r²SCAN run on Cl on the Cu site at the CSL interface between Al-terminated θ-CuAl2(001) and Ta-terminated TaN(0001) in the WC structure, one solute atom per 1.08 nm², with TaN strained 0.1% and -3.7% to fit a 3:15 surface-cell match at 15° rotation (remark: not checked against measurements; an idealized interface, with no sites tried inside the TaN; a lower, rearranged form isn't counted; may depend strongly on the coverage; the host has moments that may be an artifact; the conductor would break within itself first; the fracture surfaces are metastable) finished: free-surface segregation energy from its most stable form, off the lattice sites beside an empty Cu site, in bulk CuAl2 (negative if bound) (solute on the CuAl2 fracture surface) = -3.74 eV